monoclinic In5AlAs6 in Pm, As_{i}× center, pure-element reservoirs, 24-atom supercell
functional: HSE
remark: doubtful: it includes the strain energy of another functional's geometry
defect formation energy: 3.13 eV

tetragonal Ir3PtAl4 in P4/mmm, Vac_{Ir}× center (next to 8 Al, 5 Ir and 1 Pt), pure-element reservoirs, 32-atom supercell
functional: MACE-MPA-0 (machine-learned potential)
defect formation energy: 1.53 eV

orthorhombic Ta2Pd in Fmmm, Vac_{Ta}× center, in the tantalum-rich limit, using a cell of 27 atoms
functional: optB86b-vdW
remark: doubtful: it includes the strain energy of another functional's geometry
defect formation energy: 2.87 eV

tetragonal ScSi2TaO8 in I-4, Vac_{O}× center (site 2 of 2), pure-element reservoirs, 24-atom supercell
functional: r²SCAN
defect formation energy: 5.87 eV

Sr3Ta2TiO9 in P-3m1, neutral Sr vacancy (site 2 of 2), 30-atom cell, from the pure elements
functional: GGA-PBEsol
defect formation energy: 2.42 eV

monoclinic MgHg2Zn2Te5 in Cm, Zn_{Hg}× center (site 1 of 2), pure-element reservoirs, 30-atom supercell
functional: LDA
remark: doubtful: it includes the strain energy of another functional's geometry
defect formation energy: -0.39 eV

CsKIn2I4 in P2/m, neutral In vacancy (site 2 of 2), 32-atom cell, from the pure elements
functional: r2SCAN+rVV10
defect formation energy: 1.01 eV

trigonal ordered Ta1.75Nb0.25N in P3m1, Vac_{Ta}× center (site 1 of 7), pure-element reservoirs, 48-atom supercell
functional: r²SCAN
defect formation energy: 2.33 eV

triclinic Ta2TiPt2Se10 in P1, Vac_{Se}× center (site 3 of 10), pure-element reservoirs, 30-atom supercell
functional: r2SCAN+D3(BJ)
defect formation energy: 1.87 eV

orthorhombic CaFe2Al3 in Cmcm, Vac_{Al}× center (7-fold site), pure-element reservoirs, 24-atom supercell
functional: PET-OMat-S (machine-learned potential)
defect formation energy: 2.60 eV

cubic MgIrCuAl in F-43m, Ir_{Cu}× center, pure-element reservoirs, 32-atom supercell
functional: PET-MAD-S 1.6 (machine-learned potential)
defect formation energy: -0.97 eV

tetragonal FeCoPt2 in I4/mmm, B_{i}× center, pure-element reservoirs, 32-atom supercell
functional: GGA-PBEsol
defect formation energy: 0.32 eV

tetragonal ordered Mg0.25Zn0.75O in I4/mmm, Vac_{Zn}× center (site 1 of 2), pure-element reservoirs, 40-atom supercell
functional: MACE-MPA-0 (machine-learned potential)
defect formation energy: 2.32 eV

BaZnIn3 in I4mm, neutral B interstitial, 25-atom cell, from the pure elements
functional: HSE
remark: doubtful: it includes the strain energy of another functional's geometry
defect formation energy: 2.96 eV

orthorhombic CdZn7Se2Te6 in Pmm2, Vac_{Te}× center (site 3 of 4), pure-element reservoirs, 32-atom supercell
functional: HSE
remark: doubtful: it includes the strain energy of another functional's geometry
defect formation energy: 2.98 eV

orthorhombic Co2Pt6Ni in Fmmm, Vac_{Pt}× center (next to 3 Co, 1 Ni and 8 Pt), pure-element reservoirs, 27-atom supercell
functional: r²SCAN
defect formation energy: 1.55 eV

Mg2Au9 in P-1, neutral Au vacancy (site 2 of 5), 33-atom cell, Mg-rich
functional: SevenNet-0 (machine-learned potential)
defect formation energy: 0.01 eV

Sc3GaO6 in Cmc21, neutral O vacancy (site 3 of 4), 40-atom cell, from the pure elements
functional: r2SCAN+D3(BJ)
defect formation energy: 6.75 eV

Rb3VCO8 in Cm, neutral O vacancy (site 4 of 6), 26-atom cell, from the pure elements
functional: HSE
defect formation energy: 4.66 eV

monoclinic In6NP3As2 in Cm, Vac_{P}× center (site 2 of 3), pure-element reservoirs, 36-atom supercell
functional: HSE
remark: doubtful: it includes the strain energy of another functional's geometry
defect formation energy: 2.24 eV

tetragonal AgGaTe2 in P-4m2, Ga_{i}× center, pure-element reservoirs, 32-atom supercell
functional: GGA-PBEsol
defect formation energy: 0.93 eV

tetragonal LaBi2O4I in P4/mmm, Vac_{I}× center, pure-element reservoirs, 32-atom supercell
functional: rVV10
remark: doubtful: it includes the strain energy of another functional's geometry
defect formation energy: 2.77 eV

monoclinic YLuTa2O8 in C2, Vac_{O}× center (site 4 of 4), pure-element reservoirs, 24-atom supercell
functional: r²SCAN
defect formation energy: 6.74 eV

cubic TiFeNiAl in F-43m, Vac_{Al}× center, pure-element reservoirs, 32-atom supercell
functional: r2SCAN+rVV10
defect formation energy: 4.40 eV

post-perovskite NaNiF3, Vac_{F}× center (site 1 of 2), pure-element reservoirs, 30-atom supercell
functional: HSE
remark: not the ground state; doubtful: it includes the strain energy of another functional's geometry
defect formation energy: 5.34 eV

trigonal RbGaBiH in P3m1, Vac_{H}× center, pure-element reservoirs, 36-atom supercell
functional: r2SCAN+D3(BJ)-ATM
defect formation energy: 0.74 eV

hexagonal ScHfN2 in P63/mmc, B_{i}× center, pure-element reservoirs, 32-atom supercell
functional: AM05
remark: doubtful: it includes the strain energy of another functional's geometry
defect formation energy: 3.71 eV

trigonal ordered Ge0.6875Si0.3125 in P3m1, Vac_{Ge}× center (site 2 of 11), in the silicon-rich limit, using a cell of 48 atoms
functional: r²SCAN
defect formation energy: 2.89 eV

orthorhombic CsNa2P in Pmmn, Na_{i}× center, pure-element reservoirs, 32-atom supercell
functional: r²SCAN
defect formation energy: 1.43 eV

tetragonal ScPt9Sn2 in P4/mmm, Sc_{Sn}× center, pure-element reservoirs, 24-atom supercell
functional: GGA-PBEsol
defect formation energy: -2.56 eV

tetragonal Sr2YRh4Sb3 in P-4m2, Sb_{i}× center, pure-element reservoirs, 30-atom supercell
functional: r2SCAN+SOC
remark: doubtful: it includes the strain energy of another functional's geometry
defect formation energy: 1.05 eV

rhombohedral Pt6Ga8Si in R-3, Vac_{Ga}× center (6-fold site), pure-element reservoirs, 30-atom supercell
functional: HSE
remark: doubtful: it includes the strain energy of another functional's geometry
defect formation energy: 0.90 eV